First-principles data

HfO2 in Pca21, C dopant on an O site, charge +1, spin 1/2, on the O site with 4 Hf at a mean 2.18 Å, about C1 symmetry, nucleus: Hf with 6 O at 2.02 to 2.35 Å and 1 C at 2.51 Å, 2.51 Å from the atom with the most spin
functional: HSE06
remark: the electron may be partly the host's own; the isotropic part lacks core polarization
A_iso(¹⁷⁷Hf): 28.9 MHz
¹⁷⁷Hf dipolar HFC A_dip (A∥ = A_iso + 2A_dip): 6.93 MHz